Calculated properties

With r²SCAN, we obtain for a Si vacancy near the interface of SiO2 on Si(111) (4.0 Å into the Si from interface 1, at a site bonded to 4 Si) (remark: one site in one model; one charge is only metastable; a nearby site is lower; a lower state of another sort isn't counted; the same calculation in HSE06 missed its lab check) a +2/+1 trap level above the silicon valence band edge of -0.66 eV, a +1/0 trap level above the silicon valence band edge of -0.27 eV and a -1/-2 trap level above the silicon valence band edge of 0.92 eV. With TASK, we obtain for interstitial Si near the interface of HfO2/SiO2 on Si(001) (2.5 Å into the amorphous HfO2 from interface 2, the first interface of SiO2 with HfO2, bonded to 1 Hf + 3 O at charge +2, bonded to 1 Hf + 3 O at charge 0) (remark: one site in one model; includes a wider rearrangement of the stack; not converged with the cell's size; the same calculation in HSE06 missed its lab check) a +2/0 trap level above the silicon valence band edge of 0.95 eV.